Simulation summary

Crystal & System & Theory & Remark & Etch product desorption energy [eV] \\
\hline
fluorinated bixbyite Y2O3(111), with 3.1 F per nm² & reaction Y(PMe3)* + 3 F* → Y vacancy + YF3(PMe3)(g) at a top Y atom (originally bonded to 3 O and 3 F), 1.94 nm² cell & HSE06-D3(BJ)//r2SCAN+rVV10 & not checked against measurements; a state may be metastable & 8.19 \\
β-PbF₂(111) slab & reaction Pb(NMe2)* + F* → Pb vacancy + PbF(NMe2)(g) at a top Pb atom (originally bonded to 7 F), 1.35 nm² supercell & r2SCAN+rVV10 & not checked against measurements; may include a rearrangement of the surface; the vacancy's form may be peculiar to r2SCAN+rVV10 & 2.04 \\
β-ZrF4(-111) & reaction Zr(OCH3)4* → Zr vacancy + Zr(OCH3)4(g) at a top Zr atom (originally bonded to 6 F), 1.80 nm² cell & HSE06-D3(BJ)//r2SCAN+rVV10 & not checked against measurements; a state may be metastable & 2.96 \\
(011̄2) surface of α-AlF₃ at its hexacoordinate site & reaction Al(hfac)3* → Al vacancy + Al(hfac)3(g) at a top Al atom (originally bonded to 6 F), 1.92 nm² supercell & RPBE//r2SCAN+rVV10 & not checked against measurements; a state may be metastable & -1.29 \\
clean rutile SnO₂(110) surface & reaction Sn(tfac)4* + 4 H* (on O) → Sn vacancy holding 4 H + Sn(tfac)4(g) (tfac = trifluoroacetylacetonate) at a top Sn atom (originally bonded to 5 O), 1.29 nm² supercell & rev-vdW-DF2//r2SCAN+rVV10 & not checked against measurements; a state may be metastable; crowded by its periodic images; sensitive to the slab's thickness & 2.55 \\
α-PdCl2(110) & reaction Pd(PEt3)* + 2 Cl* → Pd vacancy + PdCl2(PEt3)(g) at a top Pd atom (originally bonded to 4 Cl), 1.55 nm² cell & rev-vdW-DF2//r2SCAN+rVV10 & not checked against measurements & 2.95 \\
β-ZrF₄(1̄11) slab & reaction ZrH* + 3 F* → Zr vacancy + ZrHF3(g) at a top Zr atom (originally bonded to 6 F), 1.80 nm² supercell & ωB97M-V//r2SCAN+rVV10 & not checked against measurements & 2.55 \\
SrF₂(111) & reaction SrI* + F* → Sr vacancy + SrFI(g) at a top Sr atom (originally bonded to 7 F), 1.29 nm² supercell & ωB97M-V//r2SCAN+rVV10 & not checked against measurements & 6.65 \\